First-principles data

Task: estimate the PBEsol on HSE06 geometries result for a Sc-on-Ga substitution next to a vacancy on the Ga sublattice in wurtzite GaN (P6_3mc, no. 186) (charge -2, spin 1/2, about C1 symmetry, nucleus: Ga with 4 N at 1.92 to 1.95 Å, 1.93 Å from the atom with the most spin) (remark: the isotropic part lacks core polarization).
Answer: A_iso(⁶⁹Ga) -74.2 MHz and axial hyperfine coupling constant b of ⁶⁹Ga (with A∥ = a + 2b) 2.93 MHz